Computed values

We ran hybrid DFT (HSE06) on Cs2AgCuBr6 (space group I4/mmm) (+3% biaxial strain in the (001) plane, other dimensions held) (remark: doubtful) and found that its calculated bandgap energy is 0.6 eV.